First-principles data

According to r2SCAN, Zr3Rh4 (R-3) has a resistivity at 300 K (a) of 140 μΩ cm and a resistivity at 300 K (c) of 120 μΩ cm.